Crystal  Symmetry  System  Method  Remark  Result
rhombohedral NbTaLi2O6  R3  molybdenum-for-tantalum substitution (MoTa), substitution level 1/4  LDA+U  doubtful  total spin magnetic moment of the cell 0.335 μ_B; largest on-site spin moment 0.194 μ_B
LiMnF3  P6322  neutral Cu interstitial, 30-atom cell  PBE+U  not the ground state; doubtful: the moment doesn't fit the electron count, so bands are partly filled on this k-mesh  total spin magnetic moment of the cell 30.55 μ_B; largest on-site spin moment 4.747 μ_B
K2NaCl3  P-3m1  Se substituting for Cl (next to 6 K), under +1.5% of biaxial strain in the (0001) plane ({111} on the underlying cubic axes), 16.7% Se  PBE  -  total spin magnetic moment of the cell 1 μ_B; largest on-site spin moment 0.657 μ_B
zinc-blende CdSe  F-43m  In substituting for Cd, 1 in 16  RPBE  doubtful  total spin magnetic moment of the cell 0.499 μ_B; largest on-site spin moment 0.101 μ_B
hexagonal CdNaP  P6_3mc  neutral phosphorus self-interstitial (P_i), 24 atoms/cell  PBEsol+D3(BJ)  doubtful: the moment doesn't fit the electron count, so bands are partly filled on this k-mesh  total spin magnetic moment of the cell 0.734 μ_B; largest on-site spin moment 0.221 μ_B
KIF4  Fmmm  Se substituting for I, 1 in 4  SCAN  -  total spin magnetic moment of the cell 1 μ_B; largest on-site spin moment 0.525 μ_B
LaCu2InO4  P-1  Hg substituting for In, 1 in 4  PBE  doubtful: it relaxed to a cell whose proportions differ from the given one's by over 8%  total spin magnetic moment of the cell 1 μ_B; largest on-site spin moment 0.113 μ_B
SrSnNCl  R3m  Tl substituting for Sr, 14.3% Tl  PBE+D3(BJ)  -  total spin magnetic moment of the cell 0.999 μ_B; largest on-site spin moment 0.104 μ_B
rhombohedral Mg2SSe  R3m  indium-for-magnesium substitution (InMg) (next to 3 S and 1 Se), substitution level 1/14  PBEsol  -  total spin magnetic moment of the cell 0.923 μ_B; largest on-site spin moment 0.238 μ_B
CdHgZn2S4  R3m  Sb substituting for S (next to 3 Hg and 1 Zn), 1 in 16  WC  doubtful: the moment doesn't fit the electron count, so bands are partly filled on this k-mesh  total spin magnetic moment of the cell 0.557 μ_B; largest on-site spin moment 0.103 μ_B
Cu3Au-type Pt3Ni  -  zinc-for-platinum substitution (ZnPt), dopant: Zn, 8.33%  PBEsol  doubtful  total spin magnetic moment of the cell 4.068 μ_B
tetragonal Co3O4  I4_1/amd  manganese-for-cobalt substitution (MnCo) (4-fold site), substitution level 1/12  PBE  doubtful: the cells may be in different spin or electronic states, so their differences needn't come from the stated change  total spin magnetic moment of the cell 14 μ_B; largest on-site spin moment 4.074 μ_B